PdSrH6 (space group R-3m)
functional: LDA
atomic volume: 9.4 Å³/atom

Pd15Nb2HfSi3 (space group Cmmm), -0.8% uniaxial deformation along [010]
functional: PBEsol
calculated energy band gap: 0.00 eV

MnFePtNi (space group Pmmm)
functional: BLYP
DOS within ~0.4 eV of EF: 0.867 states/eV per atom
maximum local spin moment: 3.214 μB

AlZnAgPd (space group P4_2/mmc)
functional: HSEsol
remark: doubtful
DOS within ~0.4 eV of EF: 0.204 states/eV per atom